We ran r2SCAN + SOC on orthorhombic Sn₂Pd₂NbY (space group Pmn2₁) (remark: The undoped crystal's own electrons and holes change the coefficient by 10 μV/K or more up to 10¹⁹ per cm³ at 600 K and up to 10²⁰ at 900 K, and the second set's often at heavier doping and lower temperature too. Those values, of which some even have their sign reversed, hang on the gap, and on giving electrons and holes the same relaxation time. HSE06 gives these bands a gap of 0.54 eV) and found that its intrinsic S at 600 K is -86 μV/K and its intrinsic S at 900 K is -67 μV/K.
When Ge2Sb2Se5 (space group P-3m1) is calculated with HSE06 + SOC, the intrinsic S at 900 K is 42 μV/K.
When n-type conduction in orthorhombic In₄IrSr (space group Pmma) is calculated with r2SCAN + SOC (remark: The undoped crystal's own electrons and holes change the coefficient by 10 μV/K or more up to 10²¹ per cm³ at 300 K, up to 10²¹ at 600 K and up to 10²¹ at 900 K, and the second set's often at heavier doping and lower temperature too. Those values, of which some even have their sign reversed, hang on the overlap, and on giving electrons and holes the same relaxation time), the thermopower at 900 K for a doping level of 1e+18 cm⁻³ is 7 μV/K, the thermopower at 900 K for a doping level of 1e+19 cm⁻³ is 7 μV/K, the thermopower at 900 K for a doping level of 1e+20 cm⁻³ is 8 μV/K and the thermopower at 900 K for a doping level of 1e+21 cm⁻³ is 9 μV/K.
We ran r2SCAN + SOC on monoclinic In₆Se₇ (space group P2₁/m) (remark: The undoped crystal's own electrons and holes change the coefficient by 10 μV/K or more up to 10¹⁹ per cm³ at 300 K, up to 10¹⁹ at 600 K and up to 10²⁰ at 900 K, and the second set's often at heavier doping and lower temperature too. Those values, of which some even have their sign reversed, hang on the gap, and on giving electrons and holes the same relaxation time. r2SCAN usually makes a gap too narrow. HSE06 gives these bands a gap of 0.30 eV) and found that its intrinsic thermopower along the second most conductive direction at 900 K is 9 μV/K.
When orthorhombic Cd₂GeAs₄ (100)/monoclinic SrSiO₃ (101̄) is calculated with r2SCAN+rVV10 with HSE06 band edges, the valence band offset Ev(film) − Ev(substrate) is 3.95 eV and the conduction band offset Ec(film) − Ec(substrate) is -1.78 eV.
When tetragonal VInBr₂F (space group P4/mmm) is calculated with r2SCAN + SOC, the magnetocrystalline anisotropy energy per unit volume is -0.051 MJ/m³ and the MCA energy is -0.038 meV per magnetic atom.
We ran HSE06 + SOC on the Al₀.₆₈₇₅In₀.₃₁₂₅N/Ga₀.₆₂₅In₀.₃₇₅N heterojunction (substrate: In₀.₁₈₇₅Ga₀.₈₁₂₅N(0001)) (remark: this method failed a lab check: barrier for holes) and found that its valence band offset Ev(first layer) − Ev(second layer) is -0.490 eV.
We ran r²SCAN on rhombohedral AuRh₂Y₄ (space group R3̄m) and found that its principal component of the electric field gradient at the gold site is -0.56 ×10²¹ V/m², its Au quadrupolar asymmetry parameter ηQ is 0.00, its Au NQCC (absolute value) is 7.42 MHz and its highest NQR transition frequency for Au is 3.71 MHz.
When rhombohedral AlZnSbTe (space group R3m) is calculated with HSE06 + SOC, the a-axis Seebeck coefficient αa (undoped, T = 900 K) is -290 μV/K.
We ran HSE06 + SOC on tetragonal In₅AgSe₈ (space group P4̄2m) and found that its Seebeck coefficient at zero doping and 600 K with 1/τ(E) ∝ DOS(E) is -926 μV/K.
When orthorhombic TlH₂PO₃ (thallium dihydrogen phosphite) (space group Pna2₁) is calculated with r²SCAN, the one-dimensional rms displacement of Tl atoms at 298 K is 0.170 Å, the one-dimensional rms displacement of H atoms at 298 K is 0.217 Å, the one-dimensional rms displacement of P atoms at 298 K is 0.150 Å and the one-dimensional rms displacement of O atoms at 298 K is 0.190 Å.
When a neutral Sn vacancy defect (Vac_Sn) in L12 SnNi₃ (space group Pm3̄m) (tin chemical potential at its upper limit) is calculated with r²SCAN (remark: ends as Ni on Sn's site, 4.5 Å from a vacancy of Ni), the ΔEf is 2.34 eV.
We ran HSE06 + SOC on electrons in SrPd3O4 (space group Pm-3n) and found that its thermopower at 900 K for a doping level of 1e+18 cm⁻³ is -57 μV/K, its thermopower at 900 K for a doping level of 1e+19 cm⁻³ is -92 μV/K and its thermopower at 900 K for a doping level of 1e+20 cm⁻³ is -149 μV/K.
We ran r²SCAN on the Mössbauer signal from 193Ir nuclei in tetragonal IrCeSi₃ (space group I4mm) and found that its QS(Ir) is -1.59 mm/s, its principal component of the electric field gradient at the iridium site is -10.3 ×10²¹ V/m² and its Ir quadrupolar asymmetry parameter ηQ is 0.02.
When Fe3Ni5 (space group Cmmm) is calculated with r2SCAN + SOC, the magnetocrystalline anisotropy energy per unit volume is 0.049 MJ/m³, the MCA energy is 0.0034 meV per magnetic atom, the anisotropy field is 0.074 T, the hardness parameter κ is 0.15 and the upper bound on (BH)_max is 93 kJ/m³.
We ran r²SCAN on orthorhombic Ca₃Ge (space group Cmcm) and found that its ρλ along the worst axis is 224 ×10⁻¹⁶ Ω m² and its current spin polarisation P is 93 %.
When Ti2Pt3Cu3 (space group R32) is calculated with r²SCAN, the principal component of the electric field gradient at the platinum site is -21.8 ×10²¹ V/m² and the Pt quadrupolar asymmetry parameter ηQ is 0.40.
When Eu on AlGaN2(000-1) is calculated with r²SCAN, the interfacial energy per unit area (γ_int) is -0.11 J/m^2.
When interstitial B in α-B (space group R-3m) is calculated with r2SCAN with HSE06 band edges (remark: further charges may be stable), the ε(+1/0) − Ev is 1.05 eV, the donor ionization energy (+1/0) is 1.05 eV, the acceptor ionization energy (0/−1) is 1.61 eV and the Ec − ε(0/−1) is 0.49 eV.
When a Gd substitutional on Zn (Gd_Zn) in rhombohedral Zn₄SeS₃ (space group R3m) (Wyckoff 3a (0, 0, 0.75), at the chemical potential limit that most favors the defect) is calculated with r2SCAN with HSE06 band edges, the E_form at the VBM (q = +1) is -0.01 eV and the E_form at the VBM (q = 0) is 2.68 eV.
When FePt6Zn (space group P4/mmm) is calculated with r2SCAN + SOC, the magnetocrystalline anisotropy energy per unit volume is 1.56 MJ/m³, the MCA energy is 1.1 meV per magnetic atom, the anisotropy field is 8.3 T, the hardness parameter κ is 2.97 and the upper bound on (BH)_max is 44 kJ/m³.
When rhombohedral Tl₃AsSe₃ (thallium arsenic selenide) (space group R3m) is calculated with r2SCAN+rVV10, the one-dimensional rms displacement of Tl atoms at 298 K is 0.196 Å, the one-dimensional rms displacement of As atoms at 298 K is 0.142 Å and the one-dimensional rms displacement of Se atoms at 298 K is 0.174 Å.
We ran r2SCAN shifted to the HSE06 gap on K2(O2)Cl (space group I4/mmm) and found that its E_onset (direct absorption, α = 10/μm) is 7.26 eV.
We ran r²SCAN on hexagonal AlPt₂Mg₃Y₃ (space group P6̄2m) and found that its principal component of the electric field gradient at the platinum site is 19.7 ×10²¹ V/m² and its Pt quadrupolar asymmetry parameter ηQ is 0.00.